According to r²SCAN+rVV10, monoclinic C<sub>11</sub>H<sub>11</sub>N<sub>3</sub>O<sub>2</sub> (Cc) has a 2p orbital population per C atom (occupied states) of 2.7, an occupied C 2p band center relative to the valence band maximum of -4.94 eV, a 1s orbital population per H atom (occupied states) of 0.7, an occupied H 1s band center relative to the valence band maximum of -5.85 eV, a 2p orbital population per O atom (occupied states) of 4.6 and an occupied O 2p band center relative to the valence band maximum of -3.74 eV. According to r²SCAN+rVV10, monoclinic Ni<sub>3</sub>Ta<sub>4</sub>Te<sub>16</sub> (C2/m) has a 5p orbital population per Te atom (occupied states) of 4.2 and a tellurium 5p band centre (filled states only, Fermi level at zero) of -3.18 eV. According to r²SCAN+rVV10, trigonal BrLaPd (P-3m1) has a 5d orbital population per La atom (occupied states) of 1.8, an occupied La 5d band center relative to the valence band maximum of -2.83 eV, a 4f orbital population per La atom (occupied states) of 0.2, an occupied La 4f band center relative to the valence band maximum of -2.43 eV, a 4d orbital population per Pd atom (occupied states) of 9.3 and an occupied Pd 4d band center relative to the valence band maximum of -2.93 eV. At the r²SCAN+rVV10 level, tetragonal Sb<sub>2</sub>SnZn<sub>2</sub> (I4cm) shows a 5s orbital population per Sb atom (occupied states) of 1.8, an antimony 5s band centre (filled states only, Fermi level at zero) of -9.17 eV, a 5p orbital population per Sb atom (occupied states) of 4.1 and an antimony 5p band centre (filled states only, Fermi level at zero) of -2.54 eV. According to r²SCAN+rVV10, Rb2LiInBr6 (Fm-3m) has a 4p orbital population per Rb atom (occupied states) of 6.0, an occupied Rb 4p band center relative to the valence band maximum of -9.35 eV, a 5s orbital population per In atom (occupied states) of 0.9, an occupied In 5s band center relative to the valence band maximum of -6.02 eV, a 5p orbital population per In atom (occupied states) of 1.5 and a 4p orbital population per Br atom (occupied states) of 5.6. According to r²SCAN+U, rhombohedral CsF<sub>6</sub>K<sub>2</sub>Pu (R3) has a 5f orbital population per Pu atom (occupied states) of 5.2, an occupied Pu 5f band center relative to the valence band maximum of -0.37 eV, a 2p orbital population per F atom (occupied states) of 5.6 and an occupied F 2p band center relative to the valence band maximum of -4.88 eV. According to DFT (r2SCAN), rhombohedral MgRh<sub>4</sub>Sc<sub>3</sub> (R-3m) has a 3d orbital population per Sc atom (occupied states) of 1.8, a scandium 3d band centre (filled states only, Fermi level at zero) of -2.55 eV, a 4d orbital population per Rh atom (occupied states) of 8.5 and a rhodium 4d band centre (filled states only, Fermi level at zero) of -2.56 eV. At the r²SCAN+rVV10 level, orthorhombic K<sub>2</sub>LiSe<sub>4</sub>Ta (Fddd) shows a 3p orbital population per K atom (occupied states) of 6.0, an occupied K 3p band center relative to the valence band maximum of -13.39 eV, a 5d orbital population per Ta atom (occupied states) of 3.8, a 4p orbital population per Se atom (occupied states) of 4.8 and an occupied Se 4p band center relative to the valence band maximum of -1.69 eV. According to DFT (r2SCAN), orthorhombic In<sub>5</sub>ScY<sub>6</sub> (Immm) has a 5p orbital population per In atom (occupied states) of 2.3 and an indium 5p band centre (filled states only, Fermi level at zero) of -1.92 eV. According to r²SCAN+rVV10, orthorhombic AuCsTe (Pmma) has a 5p orbital population per Cs atom (occupied states) of 6.0, an occupied Cs 5p band center relative to the valence band maximum of -8.78 eV, a 5d orbital population per Au atom (occupied states) of 9.8, an occupied Au 5d band center relative to the valence band maximum of -3.65 eV, a 5s orbital population per Te atom (occupied states) of 1.8 and an occupied Te 5s band center relative to the valence band maximum of -10.78 eV. According to r²SCAN+rVV10, monoclinic C<sub>12</sub>H<sub>12</sub>Cl<sub>2</sub>N<sub>2</sub>Zn (P2<sub>1</sub>/m) has a 2p orbital population per C atom (occupied states) of 2.8, an occupied C 2p band center relative to the valence band maximum of -4.59 eV, a 3p orbital population per Cl atom (occupied states) of 5.7 and an occupied Cl 3p band center relative to the valence band maximum of -1.01 eV. According to DFT (r2SCAN), CaNiAl4 (Pmma) has a 3d orbital population per Ni atom (occupied states) of 8.9, a nickel 3d band centre (filled states only, Fermi level at zero) of -3.05 eV, a 3p orbital population per Al atom (occupied states) of 2.4 and an aluminum 3p band centre (filled states only, Fermi level at zero) of -3.79 eV. According to DFT (r2SCAN), monoclinic La<sub>3</sub>Ni<sub>2</sub>Si<sub>4</sub> (C2/m) has a 5d orbital population per La atom (occupied states) of 2.2, a lanthanum 5d band centre (filled states only, Fermi level at zero) of -2.27 eV, a 4f orbital population per La atom (occupied states) of 0.2, a lanthanum 4f band centre (filled states only, Fermi level at zero) of -1.58 eV, a 3d orbital population per Ni atom (occupied states) of 8.9 and a nickel 3d band centre (filled states only, Fermi level at zero) of -1.82 eV. At the DFT (r2SCAN) level, tetragonal Fe<sub>2</sub>ScTi (P4/mmm) shows a 3d orbital population per Sc atom (occupied states) of 2.0, a scandium 3d band centre (filled states only, Fermi level at zero) of -1.56 eV, a 3d orbital population per Ti atom (occupied states) of 3.0, a titanium 3d band centre (filled states only, Fermi level at zero) of -1.91 eV, a 3d orbital population per Fe atom (occupied states) of 6.8 and an iron 3d band centre (filled states only, Fermi level at zero) of -2.30 eV. At the r²SCAN+rVV10 level, orthorhombic BaRuSb<sub>2</sub> (Cmcm) shows a 5p orbital population per Ba atom (occupied states) of 6.0, a barium 5p band centre (filled states only, Fermi level at zero) of -13.43 eV, a 4d orbital population per Ru atom (occupied states) of 7.7, a ruthenium 4d band centre (filled states only, Fermi level at zero) of -1.87 eV, a 5s orbital population per Sb atom (occupied states) of 1.7 and an antimony 5s band centre (filled states only, Fermi level at zero) of -9.46 eV. At the DFT (r2SCAN) level, rhombohedral F<sub>2</sub>KNa (R-3m) shows a 3p orbital population per K atom (occupied states) of 6.0, an occupied K 3p band center relative to the valence band maximum of -9.79 eV, a 2p orbital population per F atom (occupied states) of 5.8 and an occupied F 2p band center relative to the valence band maximum of -0.46 eV. According to DFT (r2SCAN), Mo4InGaC2 (P-6m2) has a 4s orbital population per Ga atom (occupied states) of 1.1, a gallium 4s band centre (filled states only, Fermi level at zero) of -6.84 eV, a 4p orbital population per Ga atom (occupied states) of 2.1, a gallium 4p band centre (filled states only, Fermi level at zero) of -3.53 eV, a 2p orbital population per C atom (occupied states) of 3.1 and a carbon 2p band centre (filled states only, Fermi level at zero) of -5.69 eV. At the DFT (r2SCAN) level, trigonal As<sub>2</sub>BaO<sub>8</sub>Pt (P-3) shows a 5p orbital population per Ba atom (occupied states) of 6.0, an occupied Ba 5p band center relative to the valence band maximum of -10.74 eV, a 5d orbital population per Pt atom (occupied states) of 7.6, an occupied Pt 5d band center relative to the valence band maximum of -3.38 eV, a 4s orbital population per As atom (occupied states) of 0.6 and an occupied As 4s band center relative to the valence band maximum of -9.01 eV. At the r²SCAN+U level, Mg2FeTaO6 (P21/m) shows a 3d orbital population per Fe atom (occupied states) of 5.6, an occupied Fe 3d band center relative to the valence band maximum of -5.66 eV, a 5d orbital population per Ta atom (occupied states) of 2.4, an occupied Ta 5d band center relative to the valence band maximum of -4.51 eV, a 2p orbital population per O atom (occupied states) of 5.2 and an occupied O 2p band center relative to the valence band maximum of -2.84 eV. According to r²SCAN+rVV10, Rb2PbZn2Se4 (C2/m) has a 4p orbital population per Rb atom (occupied states) of 6.0, an occupied Rb 4p band center relative to the valence band maximum of -11.24 eV, a 6s orbital population per Pb atom (occupied states) of 2.0, an occupied Pb 6s band center relative to the valence band maximum of -7.06 eV, a 6p orbital population per Pb atom (occupied states) of 1.6 and a 3d orbital population per Zn atom (occupied states) of 10. According to r²SCAN+rVV10, monoclinic PaPuSe<sub>4</sub>Tl<sub>2</sub> (P2/m) has a 6s orbital population per Tl atom (occupied states) of 1.9, a thallium 6s band centre (filled states only, Fermi level at zero) of -5.85 eV, a 6p orbital population per Tl atom (occupied states) of 0.9, a 6d orbital population per Pa atom (occupied states) of 2.4, a 5f orbital population per Pa atom (occupied states) of 1.9 and a protactinium 5f band centre (filled states only, Fermi level at zero) of -1.02 eV. According to DFT (r2SCAN), rhombohedral AsS<sub>3</sub>Sc<sub>8</sub>Se<sub>4</sub> (R-3m) has a 4p orbital population per Se atom (occupied states) of 4.8, a selenium 4p band centre (filled states only, Fermi level at zero) of -4.86 eV, a 3p orbital population per S atom (occupied states) of 4.7 and a sulfur 3p band centre (filled states only, Fermi level at zero) of -5.79 eV. According to DFT (r2SCAN), cubic Ir<sub>3</sub>Sb<sub>4</sub>U<sub>3</sub> (I-43d) has a 6d orbital population per U atom (occupied states) of 2.9, a uranium 6d band centre (filled states only, Fermi level at zero) of -2.94 eV, a 5f orbital population per U atom (occupied states) of 2.9, a uranium 5f band centre (filled states only, Fermi level at zero) of -0.79 eV, a 5d orbital population per Ir atom (occupied states) of 8.0 and an iridium 5d band centre (filled states only, Fermi level at zero) of -2.94 eV. At the DFT (r2SCAN) level, LaMg2PtGe (I4mm) shows a 4s orbital population per Ge atom (occupied states) of 1.5, a germanium 4s band centre (filled states only, Fermi level at zero) of -8.40 eV, a 4p orbital population per Ge atom (occupied states) of 3.6 and a germanium 4p band centre (filled states only, Fermi level at zero) of -2.15 eV.